DFT results

Formula, Case, Theory, Remark, "Segregation energy at the most stable site, relative to a substitutional site in bulk Ir (negative = favorable segregation) [eV]"
Cu segregant at the Al-terminated Ir(111)/α-Al2O3(0001) coincidence interface, "one solute atom per 0.77 nm², with Al2O3 strained -1.1% and -1.1% to fit a 3:1 surface-cell match at 30° rotation", r2SCAN, "not checked against measurements; an idealized interface, with no sites tried inside the Al2O3; the cell's two interfaces act on each other across the thin layer", -0.42